Task: estimate the rev-vdW-DF2 result for RuO(chd) adsorbed on Ru(10-15) precovered with 11.8 O per nm² (1.35 nm² cell, chd: 1,3-cyclohexadiene) (remark: the layer rearranges into a higher form than its reference, and a lower one may exist; an adsorbed state may be short-lived; the search may have missed a lower arrangement of the layer).
Answer: nearest-neighbour distance from adsorbate Ru to surface Ru 2.62 Å, d(O_ads–Ru_surf), shortest 2.00 Å, longest Ru-C bond length in the adsorbate 2.37 Å, longest C-C bond length in the adsorbate 1.54 Å and length of the Ru–O bond in the adsorbed state 2.03 Å